optB88-vdW//rev-vdW-DF2 gives MoO2I2* → MoO2I* + I* on the Si-terminated Mo3Si(110) surface (remark: this method puts whole depositions too far uphill) a reaction energy at infinite separation of the adsorbed species of 0.09 eV.
RPBE//r2SCAN+rVV10 predicts that the reaction C2H2(g) → C2H2* (addition to dangling bonds; one C atom bonds to each site) at two neighbouring rebonded atoms at a step's foot (bare Si and bare Si) on otherwise H-passivated Si(001)-2×1 surface with rebonded SB steps (slab model with a 4.73 nm² lateral cell) (remark: not checked against measurements) has a reaction energy ΔE, separated reactants → product of -2.85 eV.
optB88-vdW//rev-vdW-DF2 gives the reaction CH3CH2CH3* → CH3CH2CH2* + H* on Al-terminated γ-TiAl(110) (remark: not checked against measurements) a reaction energy at infinite separation of the adsorbed species of 0.19 eV.
r2SCAN+rVV10 gives the ligand transfer F* + BCl3 → Cl* + BFCl2, which hands Cl to a top Al atom (originally bonded to 3 O and 3 F; already with 2 Cl in place of as many F) on fluorinated α-Al2O3(0001) with 15.3 F/nm² (periodic surface cell, 1.37 nm² in area) (remark: not checked against measurements; a surface atom is also pulled from its site) an energy of the adsorbed products relative to the separated reactants, before desorption of 1.20 eV.
optB88-vdW//rev-vdW-DF2 predicts that AlH(CH3)Cl* → AlH(CH3)* + Cl* on the Al-terminated Al3Ti(110) surface (remark: this method puts whole depositions too far uphill) has a reaction energy at infinite separation of the adsorbed species of 0.23 eV.
optB88-vdW//rev-vdW-DF2 predicts that the reaction Ru(chd)* + O* → Ru(cyclo[CH2CHCHCHCHCH])* + OH* on Ru(0001) (chd: 1,3-cyclohexadiene) (remark: this method puts whole depositions too far uphill) has a reaction energy at infinite separation of the adsorbed species of 0.42 eV.
r2SCAN+rVV10//rev-vdW-DF2 predicts that the reaction tmeda* → CH3N(CH3)CH2CHN(CH3)CH3* + H* on Si-terminated CoSi2(111) (tmeda: tetramethylethylenediamine) (remark: not checked against measurements) has a reaction energy at infinite separation of the adsorbed species of -0.22 eV.
PBE0-D3(BJ) on r2SCAN+rVV10 geometries predicts that the reaction Ti-O + NH3 → Ti-NH2 + H-O of one molecule with one Ti-O bond in TiO2 (amorphous) (minimum over the sampled bonds of this type) (remark: the same calculation in r2SCAN+rVV10 missed its lab check on reaction energies; a learned potential made the glass; the search is unsure in glasses with a metal; the attacked bond doesn't fully break) has an energy change on reaction, starting from the free gas and the gas-free glass (negative when favoured) of -0.41 eV.
rev-vdW-DF2//r2SCAN+rVV10 predicts that the reaction aniline → C6H6N* + H* (by C-H scission, on the surface's metal atoms) on (110)-oriented Mo with a (2×1) superstructure of O in threefold hollows (one O per two surface Mo atoms) (1.12 nm² of surface per supercell) (remark: not checked against measurements) has a ΔE_rxn (separated reactants → adsorbed products, surface annealed) of -0.96 eV.
optB88-vdW//rev-vdW-DF2 predicts that H elimination from cyclo[CH2CH2CHCHCH]* to give CpH* and H* on the Ni/Si-terminated (111) facet of NiSi (remark: not checked against measurements) has a reaction energy at infinite separation of the adsorbed species of 0.38 eV.
optB88-vdW//rev-vdW-DF2 gives the elementary step Al(C2H5)3* + CuI* → Al(C2H5)3I* + Cu* on Al-terminated θ-CuAl2(001) (remark: this method puts whole depositions too far uphill; the surface itself rearranges) a reaction energy at infinite separation of the adsorbed species of 0.26 eV.
HSE06-D3(BJ)//r2SCAN+rVV10 with a CCSD(T) cluster correction predicts that the etch step (*O)SiF3 + HCl(g) + H2O(g) → *OH + H2O(g) + SiClF3(g) (HCl breaking the last Si-O back bond, with H2O as the proton's relay; once the site has reacted with 1 HF) on α-quartz SiO2(0001) slab at a geminal hydroxyl coverage of 9.7 OH/nm² (simulation box with 1.44 nm² in-plane area) (remark: not checked against measurements) has a net energy change from isolated reactants to isolated products of 0.78 eV and a reaction energy ΔE_r (free reactants to adsorbed products, desorption excluded) of -0.47 eV.
rev-vdW-DF2 on r2SCAN+rVV10 geometries gives the reaction Si-C + NH3 → Si-NH2 + H-C of one molecule with one Si-C bond in amorphous SiOCN (hydrogen content 11 at.%, cell composition Si40O40N18C10H14) (minimum over the sampled bonds of this type) (remark: the same calculation in r2SCAN+rVV10 missed its lab check on reaction energies; the glass is a bond-switching model) an energy change on reaction, starting from the free gas and the gas-free glass (negative when favoured) of -2.05 eV.
optB88-vdW//rev-vdW-DF2 gives the reaction CHOH* → HCO* + H* on Si-terminated IrSi(011) (axes b < a < c) (remark: not checked against measurements) a reaction energy at infinite separation of the adsorbed species of -0.66 eV.
RPBE//rev-vdW-DF2 gives cyclo[CCHCHCHCHCH]* → cyclo[CCCHCHCHCH]* + H* on C54-type TiSi2(111) with Si termination (remark: not checked against measurements) a reaction energy at infinite separation of the adsorbed species of 0.07 eV.
r2SCAN+rVV10//rev-vdW-DF2 predicts that CCHCH2CC* dissociation into CCH2CHC* and C* on Ir(111) (remark: not checked against measurements) has a reaction energy at infinite separation of the adsorbed species of -0.37 eV.